When K$_{2}$Na$_{6}$ThTe$_{6}$ (No. 148) is calculated with r2SCAN+rVV10, the magnetic moment is 0.00 μB per atom.
When a (10$\bar{1}$7) slab of CoMnScSbO$_{6}$ (No. 146) is calculated with r2SCAN meta-GGA (remark: may be polar), the surface energy is 1.25 J/m².
When CaPd$_{5}$ (No. 191) is calculated with r2SCAN meta-GGA, the density is 8.85 g/cm³, the energy above competing phases is 8 meV/atom, the cohesive energy is 4.14 eV/atom and the states at Fermi level is 0.89 per eV per atom.
We ran r2SCAN meta-GGA on Cs2CuO4Sb (P2_1/m, #11) and found that its volume is 22.8 Å³ per atom.
We ran r2SCAN+rVV10 on BaY$_{2}$SnOS (No. 129) and found that its shear modulus is 38 GPa and its Young's modulus is 96 GPa.
When Rb$_{4}$U$_{5}$O$_{15}$ (No. 123) is calculated with HSE06 hybrid DFT, the calculated band gap is 2.98 eV.
When a (111) slab of Fe$_{6}$CuAlC (No. 216) is calculated with r2SCAN meta-GGA, the surface energy is 2.13 J/m².
When LiY$_{7}$Ni$_{7}$TiF$_{40}$ (No. 1) is calculated with r2SCAN+U, the density is 3.92 g/cm³ and the energy above competing phases is 84 meV/atom.
When Mg$_{2}$SnTe$_{3}$ (No. 194) is calculated with r2SCAN+rVV10, the density is 5.38 g/cm³, the energy above competing phases is 57 meV/atom and the cohesive energy is 3.16 eV/atom.
When Cu$_{7}$MgMo$_{3}$O$_{16}$(SO$_{4}$) (No. 6) is calculated with HSE06 hybrid DFT, the calculated band gap is 3.18 eV.
When Bi2(SeO3)2(SeO4) (C2/c) is calculated with r2SCAN meta-GGA, the calculated band gap is 4.03 eV.
When Ti$_{3}$Nb$_{2}$WO$_{14}$ (No. 11) is calculated with r2SCAN+rVV10, the density is 4.97 g/cm³, the energy above competing phases is 37 meV/atom and the cohesive energy is 6.81 eV/atom.